{"compound": "alpha-SrSiO3", "system": "+1.6% biaxial strain in the (100) plane", "method": "r2SCAN", "remark": "without LO-TO splitting", "maximum zone-center phonon frequency (no LO-TO splitting) [cm-1]": 1135}
{"compound": "Sc4SbTe4", "space_group": "C2/m", "system": "-3% uniaxial strain along [001]", "method": "r2SCAN", "DOS within ~0.2 eV of E_F [states/eV per atom]": 0.342, "strain energy E_s [meV atom⁻¹]": 5.170, "stress along the uniaxial loading direction (positive for tension) [GPa]": -1.985}
{"compound": "In4GaP5", "space_group": "I-4", "system": "-4.5% uniaxial strain along [100]", "method": "r2SCAN", "minimum optical phonon frequency ω_min at the Γ point (imaginary modes negative) [cm-1]": 79.67}
{"compound": "hexagonal CaH2", "system": "started as P63/mmc", "method": "TPSS", "structural energy difference relative to the Pnma form [meV atom⁻¹]": 52.08}
{"compound": "Sr3InO", "space_group": "Pm-3m", "system": "+1% biaxial strain in the (001) plane", "method": "SevenNet-l3i5 (machine-learned potential)", "atomic volume [Å3/atom]": 29.2}
{"compound": "NiCu5", "space_group": "P2/m", "method": "HSE06", "DOS within ~0.2 eV of E_F [states/eV per atom]": 0.266}
{"compound": "HfRhSi2", "space_group": "Pmn21", "system": "on the lattice of HfNiSi2", "method": "r2SCAN", "DOS within ~0.2 eV of E_F [states/eV per atom]": 0.330}
{"compound": "ZrSnO4", "space_group": "C2/c", "method": "HSE06", "calculated bandgap [eV]": 5.09}
{"compound": "Al4HfTiO10", "space_group": "Amm2", "method": "r2SCAN", "atomic volume [Å3/atom]": 10.6}
{"compound": "MgTe", "space_group": "R-3m", "system": "+1% biaxial strain in the (0001) plane, other dimensions held", "experiment": "unstrained MgTe (phase not stated): band gap 3.49 eV", "method": "DD-r2SCANH", "calculated bandgap [eV]": 3.34}
{"compound": "ordered Ga0.2Al0.8P", "space_group": "I-4m2", "method": "PBEsol", "calculated bandgap [eV]": 1.44}
{"compound": "B2 CoAl", "space_group": "Pm-3m", "system": "+2.4% shear strain between [110] and [001]", "method": "vdW-DF-cx", "DOS within ~0.2 eV of E_F [states/eV per atom]": 0.494, "Fermi velocity averaged over the Fermi surface [10⁵ m/s]": 3.053, "strain energy E_s [meV atom⁻¹]": 3.066, "shearing stress [GPa]": 3.610}
{"compound": "TiPdSi", "space_group": "P63mc", "method": "HSEsol", "DOS within ~0.2 eV of E_F [states/eV per atom]": 0.264}
{"compound": "thortveitite (Sc2Si2O7)", "method": "PBEsol", "minimum optical phonon frequency ω_min at the Γ point (imaginary modes negative) [cm-1]": 136.4}
{"compound": "CdGa2Te4", "space_group": "R-3m", "system": "on the lattice of MgGa2Te4", "method": "r2SCAN", "DOS within ~0.2 eV of E_F [states/eV per atom]": 0.096}
{"compound": "Au3PtGa4", "space_group": "P4/mmm", "method": "LDA", "DOS within ~0.2 eV of E_F [states/eV per atom]": 0.321}
{"compound": "Ti3MoIr2", "space_group": "Cmmm", "system": "+0.5% biaxial strain in the (001) plane", "method": "r2SCAN", "DOS within ~0.2 eV of E_F [states/eV per atom]": 0.347, "strain energy E_s [meV atom⁻¹]": 0.781, "mean in-plane normal stress in the tension-positive convention [GPa]": 1.928}
{"compound": "CdB2SiO6", "space_group": "R-3", "method": "PBEsol", "electron band mass [m₀]": 0.57}
{"compound": "Zr2Ge", "space_group": "I4/mcm", "method": "PET-MAD-S 1.6 (machine-learned potential)", "Voigt–Reuss–Hill shear modulus [GPa]": 66.11, "VRH-averaged elastic modulus E [GPa]": 165.9, "C11 [GPa]": 191.1, "C12 [GPa]": 84.20, "C13 [GPa]": 66.95, "C33 [GPa]": 198.7}
{"compound": "Ba2YO3F", "space_group": "P4/nmm", "method": "r2SCAN+D3(BJ)-ATM", "hole effective mass m_h* harmonically averaged over directions [m₀]": 1.206}
{"compound": "BaYB2O6", "space_group": "R-3", "method": "r2SCAN", "bulk modulus [GPa]": 77}
{"compound": "RhSn2", "space_group": "Fm-3m", "system": "+2% biaxial strain in the (001) plane", "method": "HISS", "DOS within ~0.2 eV of E_F [states/eV per atom]": 0.293, "Fermi velocity averaged over the Fermi surface [10⁵ m/s]": 10.30, "strain energy E_s [meV atom⁻¹]": 8.609, "mean in-plane normal stress in the tension-positive convention [GPa]": 3.193}
{"compound": "KYTe2", "space_group": "R3m", "method": "r2SCAN", "atomic volume [Å3/atom]": 36.1}
{"compound": "PdAlF6", "space_group": "C2/m", "method": "RPA@r2SCAN", "enthalpy of formation [eV/atom]": -2.41}